Relaxed structures from a DFT study of one Se atom on free-standing pristine monolayer 1H-WS2

They can include metastable forms, forms that only their symmetry keeps from distorting, and reference structures, such as a clean host or a free molecule. Many lattices were held, and may come from another functional. Learned potentials proposed many of the starting structures, and made any amorphous part.

A sheet (54 S, 1 Se and 27 W atoms), relaxed in r2SCAN+rVV10:
82
Lattice="14.2861 8.2481 0 -14.2861 8.2481 0 0 0 17" pbc="T T F"
S -1.588 0.916 5.944
S -6.352 3.667 5.925
S -3.179 3.679 5.912
S 0.002 3.678 5.912
S 3.175 3.666 5.925
S 6.349 3.666 5.925
S -11.111 6.414 5.928
S -7.938 6.415 5.926
S -4.764 6.419 5.925
S -1.589 6.416 5.927
S 1.588 6.419 5.925
S 4.761 6.415 5.926
S 7.935 6.415 5.927
S -12.687 9.16 5.912
S -9.521 9.164 5.925
S -6.35 9.165 5.927
S -3.175 9.165 5.926
S -0.001 9.164 5.925
S 3.174 9.165 5.927
S 6.344 9.164 5.925
S 9.51 9.161 5.912
S -4.765 11.911 5.925
S -1.588 11.913 5.925
S 1.589 11.911 5.926
S 4.761 11.914 5.926
S -3.185 14.654 5.912
S 0.008 14.655 5.912
W -3.206 1.85 7.471
W 0.029 1.85 7.471
W -7.938 4.583 7.486
W -4.761 4.586 7.482
W -1.589 4.578 7.481
W 1.584 4.586 7.483
W 4.762 4.582 7.485
W 7.936 4.581 7.486
W -12.704 7.334 7.482
W -9.524 7.332 7.487
W -6.352 7.332 7.487
W -3.177 7.332 7.486
W 0 7.333 7.486
W 3.175 7.332 7.487
W 6.347 7.332 7.486
W 9.527 7.334 7.481
W -11.111 10.077 7.483
W -7.937 10.082 7.486
W -4.762 10.08 7.487
W -1.588 10.08 7.486
W 1.586 10.08 7.487
W 4.76 10.082 7.487
W 7.934 10.077 7.482
W -3.18 12.83 7.483
W 0.003 12.831 7.483
W 3.174 12.829 7.487
W -1.589 15.545 7.471
S -1.589 0.917 8.993
S 1.587 0.919 9.044
S -6.35 3.665 9.043
S -3.179 3.665 9.043
S 0.002 3.665 9.043
S 3.173 3.665 9.043
S 6.348 3.667 9.047
S -11.116 6.418 9.045
S -7.938 6.414 9.047
S -4.763 6.415 9.046
S -1.588 6.411 9.043
S 1.587 6.415 9.046
S 4.762 6.414 9.047
S 7.939 6.417 9.043
S -9.524 9.165 9.046
S -6.35 9.165 9.047
S -3.174 9.164 9.047
S -0.002 9.164 9.047
S 3.174 9.164 9.047
S 6.348 9.164 9.046
S 9.522 9.168 9.043
S -4.763 11.913 9.046
S -1.588 11.915 9.043
S 1.586 11.913 9.047
S 4.762 11.915 9.047
S -3.174 14.661 9.044
S -0.003 14.662 9.044
Se -1.59 0.919 11.088

A sheet (54 S, 1 Se and 27 W atoms, net moment 2 μB), relaxed in r2SCAN+rVV10:
82
Lattice="14.2861 8.2481 0 -14.2861 8.2481 0 0 0 17" pbc="T T F"
S -3.177 3.656 5.646
S -0.001 3.657 5.642
S 3.174 3.655 5.645
S -7.94 6.407 5.648
S -4.764 6.406 5.647
S -1.589 6.407 5.645
S 1.587 6.407 5.644
S 4.763 6.406 5.645
S 7.938 6.407 5.647
S -12.7 9.154 5.648
S -9.526 9.156 5.647
S -6.35 9.156 5.647
S -3.176 9.156 5.646
S -0.001 9.156 5.645
S 3.174 9.156 5.645
S 6.348 9.156 5.646
S 9.524 9.155 5.648
S 12.698 9.154 5.649
S -7.936 11.905 5.646
S -4.763 11.906 5.647
S -1.589 11.904 5.646
S 1.587 11.905 5.646
S 4.76 11.906 5.647
S 7.935 11.905 5.647
S -3.175 14.654 5.649
S -0.001 14.653 5.644
S 3.172 14.655 5.649
W -0.001 1.827 7.206
W -4.764 4.574 7.207
W -1.587 4.573 7.205
W 1.585 4.573 7.204
W 4.762 4.574 7.205
W -9.527 7.324 7.208
W -6.351 7.323 7.207
W -3.176 7.322 7.206
W -0.001 7.323 7.205
W 3.174 7.322 7.204
W 6.349 7.323 7.206
W 9.524 7.323 7.209
W -11.111 10.074 7.207
W -7.938 10.072 7.207
W -4.763 10.072 7.207
W -1.588 10.071 7.206
W 1.586 10.071 7.206
W 4.761 10.072 7.206
W 7.935 10.072 7.207
W 11.109 10.073 7.208
W -6.35 12.822 7.207
W -3.175 12.821 7.208
W -0.001 12.82 7.204
W 3.173 12.822 7.208
W 6.348 12.822 7.208
W -1.584 15.567 7.208
W 1.582 15.567 7.208
S -3.175 3.659 8.767
S 0 3.658 8.765
S 3.174 3.659 8.765
S -7.938 6.407 8.768
S -4.763 6.407 8.767
S -1.587 6.406 8.765
S 1.587 6.405 8.764
S 4.761 6.406 8.765
S 7.935 6.406 8.767
S -12.706 9.154 8.764
S -9.524 9.157 8.767
S -6.351 9.156 8.767
S -3.175 9.155 8.766
S -0.001 9.155 8.766
S 3.173 9.154 8.765
S 6.347 9.155 8.766
S 9.522 9.156 8.768
S 12.704 9.154 8.765
S -7.938 11.906 8.766
S -4.763 11.904 8.767
S -1.588 11.903 8.767
S 1.586 11.903 8.767
S 4.761 11.904 8.767
S 7.935 11.905 8.768
S -0.001 14.648 8.768
S -3.174 14.653 8.77
S 3.172 14.654 8.769
Se -0.006 0.739 11.358

A sheet (54 S, 1 Se and 27 W atoms), relaxed in r2SCAN+rVV10:
82
Lattice="14.2861 8.2481 0 -14.2861 8.2481 0 0 0 17" pbc="T T F"
S 6.345 3.689 6.346
S -7.976 6.428 6.341
S -4.783 6.431 6.311
S -1.588 6.402 6.335
S 1.606 6.431 6.312
S 4.799 6.428 6.343
S -6.389 9.182 6.309
S -3.187 9.174 6.286
S 0.01 9.174 6.287
S 3.212 9.181 6.309
S -4.784 11.935 6.327
S -1.588 11.937 6.327
S 1.607 11.935 6.327
S 4.763 11.936 6.345
S -3.166 3.649 6.444
S -0.01 3.65 6.446
S 3.173 3.652 6.377
S -11.171 6.463 6.418
S 7.995 6.463 6.417
S -9.573 9.181 6.38
S 6.396 9.181 6.379
S 7.936 11.9 6.375
S 1.514 0.939 6.515
S 11.155 6.468 6.518
S 9.595 9.187 6.513
S -0.046 14.717 6.519
S 12.698 9.124 6.818
W -7.944 4.601 7.911
W -4.792 4.645 7.914
W 1.615 4.646 7.916
W 4.768 4.601 7.912
W 7.929 4.586 7.92
W -9.533 7.348 7.936
W 6.356 7.349 7.936
W -6.371 7.356 7.874
W -3.187 7.36 7.862
W 0.009 7.36 7.863
W 3.195 7.357 7.875
W -7.95 10.097 7.901
W -4.781 10.078 7.859
W -1.589 10.074 7.851
W 1.604 10.078 7.86
W 4.773 10.098 7.901
W -3.203 12.777 7.921
W 0.026 12.777 7.921
W 3.18 12.834 7.92
W 3.169 1.848 7.987
W -1.589 4.642 7.968
W 7.94 10.097 7.985
W -12.709 7.337 8.06
W 9.532 7.338 8.059
W -3.226 1.952 8.153
W 0.049 1.953 8.154
W -1.588 15.43 8.255
S -4.783 6.493 9.442
S 1.606 6.494 9.444
S -6.354 9.175 9.438
S -3.182 9.178 9.414
S 0.005 9.178 9.415
S 3.178 9.176 9.438
S -6.371 3.72 9.495
S 3.195 3.721 9.497
S 6.342 3.671 9.472
S -11.067 6.393 9.529
S -7.927 6.436 9.466
S 4.75 6.437 9.467
S 7.89 6.393 9.529
S -1.589 6.512 9.455
S -9.497 9.178 9.501
S 6.321 9.18 9.501
S -1.589 11.844 9.454
S -4.796 11.855 9.461
S 1.62 11.855 9.462
S 4.767 11.92 9.472
S -3.264 3.893 9.558
S 0.086 3.893 9.559
S -12.648 9.187 9.627
S 9.471 9.187 9.626
S -3.297 14.445 9.593
S 0.12 14.445 9.593
Se -1.588 1.769 10.171
S 12.696 7.975 10.714

A sheet (54 S, 1 Se and 27 W atoms), relaxed in r2SCAN+rVV10:
82
Lattice="14.2861 8.2481 0 -14.2861 8.2481 0 0 0 17" pbc="T T F"
S -1.589 0.917 5.945
S -6.352 3.666 5.857
S -3.18 3.678 5.857
S 0.003 3.677 5.858
S 3.176 3.666 5.859
S 6.35 3.667 5.855
S -11.116 6.417 5.864
S -7.94 6.416 5.854
S -4.765 6.419 5.853
S -1.588 6.412 5.861
S 1.589 6.419 5.854
S 4.764 6.415 5.854
S 7.939 6.417 5.862
S -12.688 9.161 5.859
S -9.521 9.164 5.856
S -6.351 9.164 5.854
S -3.175 9.162 5.852
S -0.001 9.163 5.854
S 3.174 9.165 5.853
S 6.344 9.164 5.854
S 9.511 9.162 5.857
S -4.766 11.91 5.854
S -1.587 11.912 5.858
S 1.589 11.91 5.855
S 4.759 11.915 5.854
S -3.184 14.654 5.858
S 0.007 14.655 5.859
W -3.233 1.865 7.431
W 0.055 1.865 7.433
W -7.941 4.585 7.415
W -4.766 4.592 7.417
W -1.588 4.582 7.425
W 1.589 4.592 7.419
W 4.765 4.584 7.416
W -12.701 7.332 7.428
W -9.522 7.333 7.418
W -6.353 7.333 7.415
W -3.178 7.333 7.416
W 0.001 7.333 7.416
W 3.178 7.333 7.414
W 6.346 7.333 7.417
W 9.524 7.332 7.425
W -11.102 10.078 7.42
W -7.936 10.082 7.415
W -4.762 10.078 7.414
W -1.589 10.077 7.415
W 1.588 10.078 7.415
W 4.759 10.082 7.414
W 7.926 10.078 7.418
W -6.35 12.827 7.417
W -3.183 12.822 7.418
W 0.006 12.823 7.419
W 3.174 12.827 7.418
W -1.589 15.515 7.432
S -6.356 3.67 8.976
S -3.192 3.689 8.991
S 0.014 3.69 8.992
S 3.18 3.67 8.977
S 6.35 3.666 8.977
S -11.109 6.413 8.98
S -7.937 6.416 8.978
S -4.767 6.423 8.977
S -1.589 6.42 8.978
S 1.591 6.424 8.978
S 4.762 6.416 8.977
S 7.931 6.413 8.978
S -12.673 9.166 8.993
S -9.515 9.164 8.98
S -6.349 9.164 8.975
S -3.175 9.164 8.976
S -0.001 9.164 8.976
S 3.175 9.165 8.975
S 6.34 9.164 8.978
S 9.495 9.166 8.991
S -4.767 11.905 8.978
S -1.589 11.905 8.976
S 1.591 11.906 8.979
S 4.761 11.913 8.977
S -3.189 14.637 8.991
S 0.01 14.638 8.993
Se -1.59 0.917 9.081
S -1.597 0.921 11.148

A sheet (54 S, 1 Se and 27 W atoms), relaxed in r2SCAN+rVV10:
82
Lattice="14.2861 8.2481 0 -14.2861 8.2481 0 0 0 17" pbc="T T F"
S 12.246 8.904 6.576
S 0.009 3.917 6.922
S -7.85 6.337 6.926
S -11.018 6.36 6.917
S -4.717 6.373 6.94
S 4.695 6.384 6.938
S 7.832 6.356 6.927
S -1.588 6.524 6.916
S 1.578 6.674 6.854
S -12.477 9.048 6.922
S -9.305 9.028 6.854
S -6.285 9.11 6.927
S 6.282 9.128 6.929
S 9.371 9.088 6.933
S -3.171 9.191 6.928
S 3.159 9.248 6.928
S -0.025 9.279 6.926
S -7.998 11.873 6.938
S -4.829 11.876 6.929
S 4.786 11.905 6.928
S 7.959 11.866 6.934
S -1.619 11.958 6.934
S 1.573 11.973 6.941
S -3.319 14.571 6.933
S -3.138 3.606 6.975
S 3.035 3.586 7.01
S -0.034 14.725 6.976
Se -0.888 1.322 8.5
W 1.227 2.542 8.497
W -4.739 4.533 8.498
W 4.695 4.545 8.497
W -1.604 4.737 8.497
W 1.543 5.005 8.497
W -9.405 7.252 8.497
W -6.294 7.28 8.497
W 6.272 7.295 8.498
W 9.395 7.259 8.499
W 12.497 7.281 8.5
W -3.161 7.37 8.497
W 3.156 7.433 8.497
W -0.01 7.475 8.497
W -10.768 9.832 8.497
W 10.966 9.933 8.499
W -7.859 10.015 8.497
W 7.853 10.036 8.498
W -4.757 10.06 8.497
W -1.612 10.141 8.498
W 4.746 10.097 8.498
W 1.569 10.154 8.498
W -6.421 12.783 8.497
W -3.257 12.782 8.498
W 3.214 12.823 8.498
W 6.389 12.78 8.498
W -0.032 12.874 8.499
W 1.712 15.49 8.498
S -3.138 3.607 10.022
S 3.035 3.586 9.984
S -0.034 14.724 10.022
S 0.01 3.917 10.072
S -7.85 6.337 10.069
S -11.018 6.36 10.079
S -4.717 6.374 10.055
S 4.695 6.384 10.057
S 7.831 6.355 10.069
S -1.588 6.524 10.078
S 1.578 6.673 10.14
S -12.477 9.049 10.073
S -9.305 9.028 10.14
S -6.285 9.11 10.067
S 6.282 9.127 10.067
S 9.371 9.088 10.065
S -3.172 9.191 10.067
S 3.159 9.247 10.067
S -0.025 9.279 10.069
S -7.998 11.873 10.056
S -4.83 11.876 10.066
S 4.786 11.905 10.067
S 7.959 11.866 10.062
S -1.619 11.958 10.062
S 1.574 11.972 10.056
S -3.319 14.57 10.065
S 12.245 8.904 10.424

A sheet (54 S, 1 Se and 27 W atoms), relaxed in r2SCAN+rVV10:
82
Lattice="14.2861 8.2481 0 -14.2861 8.2481 0 0 0 17" pbc="T T F"
S 11.105 6.416 5.991
Se -1.566 0.95 7.684
S 1.627 0.952 7.868
S -6.336 3.706 7.871
S -3.165 3.718 7.863
S 0.03 3.722 7.864
S 3.199 3.704 7.875
S 6.37 3.704 7.879
S -11.084 6.447 7.873
S 11.119 6.435 7.92
S -7.917 6.452 7.875
S -4.744 6.457 7.871
S -1.568 6.46 7.87
S 1.609 6.457 7.877
S 4.778 6.452 7.878
S 7.948 6.451 7.874
S -9.5 9.202 7.876
S -6.331 9.201 7.876
S -3.155 9.203 7.878
S 0.021 9.201 7.877
S 3.194 9.201 7.878
S 6.362 9.2 7.878
S 9.519 9.2 7.864
S -4.745 11.944 7.876
S -1.569 11.943 7.876
S 1.608 11.946 7.879
S 4.781 11.948 7.876
S 0.034 14.683 7.866
W -3.172 1.875 9.41
W 0.032 1.882 9.412
W 3.2 1.871 9.435
W -7.919 4.62 9.435
W -4.748 4.625 9.43
W -1.567 4.623 9.423
W 1.61 4.623 9.435
W 4.78 4.62 9.438
W 7.958 4.62 9.439
W -12.674 7.362 9.428
W -9.503 7.369 9.436
W -6.33 7.368 9.435
W -3.156 7.369 9.434
W 0.019 7.369 9.436
W 3.194 7.37 9.44
W 6.365 7.364 9.439
W 9.511 7.384 9.439
W 12.748 7.366 9.422
W -7.917 10.116 9.438
W -4.748 10.117 9.439
W -1.563 10.116 9.439
W 1.608 10.114 9.439
W 4.779 10.118 9.439
W 7.952 10.123 9.434
W -3.158 12.828 9.446
W 0.019 12.863 9.437
W 3.197 12.866 9.437
S -1.567 0.965 10.952
S 1.604 0.953 10.984
S -6.331 3.707 10.994
S -3.155 3.701 10.979
S 0.017 3.703 10.984
S 3.193 3.702 10.998
S 6.368 3.702 10.997
S -1.569 6.448 10.992
S 7.947 6.45 11.006
S -11.091 6.453 10.994
S -7.917 6.452 10.996
S -4.742 6.451 10.995
S 1.606 6.452 10.998
S 4.779 6.451 11.001
S 11.134 6.454 10.962
S -9.504 9.201 10.998
S -6.332 9.197 10.998
S -3.155 9.199 10.996
S 0.021 9.197 10.999
S 3.194 9.201 11.001
S 6.369 9.202 10.997
S 9.544 9.217 10.994
S -4.753 11.941 11.009
S -1.559 11.942 11.007
S 1.608 11.949 10.997
S 4.782 11.951 10.999
S 0.031 14.698 10.996

A sheet (54 S, 1 Se and 27 W atoms), relaxed in r2SCAN+rVV10:
82
Lattice="14.2861 8.2481 0 -14.2861 8.2481 0 0 0 17" pbc="T T F"
S -4.763 6.415 6.722
S 4.761 6.415 6.721
S -6.351 9.165 6.722
S -3.176 9.164 6.722
S -0.001 9.161 6.75
S 3.173 9.165 6.721
S 6.348 9.165 6.722
S -6.354 3.668 6.75
S -3.141 3.657 6.846
S 3.139 3.657 6.846
S 6.351 3.667 6.75
S -7.973 6.424 6.786
S -1.579 6.38 6.786
S 1.577 6.381 6.785
S 7.971 6.424 6.786
S -9.55 9.138 6.846
S 9.548 9.138 6.846
S -4.738 11.94 6.786
S -1.598 11.949 6.846
S 1.596 11.949 6.846
S 4.736 11.94 6.786
S -0.001 3.617 6.927
S -11.155 6.44 6.928
S 11.152 6.439 6.929
S -1.536 0.886 7.266
S 1.534 0.886 7.265
S -0.001 14.724 7.266
W -7.927 4.576 8.326
W -4.781 4.618 8.317
W 4.779 4.618 8.317
W 7.924 4.575 8.326
W -6.335 7.337 8.293
W -3.188 7.342 8.293
W -0.001 7.345 8.326
W 3.186 7.342 8.293
W 6.333 7.337 8.293
W -1.611 10.048 8.317
W 1.609 10.048 8.316
W -7.898 10.078 8.317
W -4.766 10.065 8.293
W 4.763 10.065 8.293
W 7.895 10.078 8.317
W -1.574 4.63 8.441
W 1.572 4.63 8.44
W -9.491 7.296 8.441
W 9.489 7.296 8.441
W -3.224 12.818 8.441
W 3.222 12.819 8.441
W -3.315 1.913 8.483
W 3.313 1.913 8.482
W -0.001 12.67 8.483
W -0.001 2.132 8.788
W -12.44 7.182 8.788
W 12.439 7.182 8.789
S -6.357 3.669 9.874
S 6.354 3.669 9.874
S -7.84 6.39 9.907
S -4.768 6.448 9.862
S 4.766 6.448 9.862
S 7.838 6.39 9.907
S -1.615 6.513 9.907
S 1.613 6.513 9.906
S -3.202 9.144 9.862
S 3.199 9.144 9.862
S -6.32 9.152 9.862
S -0.001 9.158 9.874
S 6.317 9.152 9.862
S -4.834 11.842 9.907
S 4.832 11.842 9.907
Se -0.001 0 9.993
S -3.265 3.803 9.962
S 3.264 3.803 9.961
S -9.362 9.173 9.962
S 9.358 9.174 9.962
S -1.662 11.767 9.962
S 1.66 11.768 9.962
S -0.001 3.973 10.19
S -10.847 6.262 10.19
S 10.845 6.261 10.19
S 2.06 1.19 10.278
S 12.223 9.436 10.279
S -0.002 14.116 10.279
